Calculated properties

Crystal	Symmetry	Functional	Density of states within about 0.4 eV of the Fermi energy [states/eV per atom]
V₃InC₂	P6₃/mmc	DFT-PBEsol	0.626
Ti₈SiC₃	R-3m	DFT-HSE06	0.428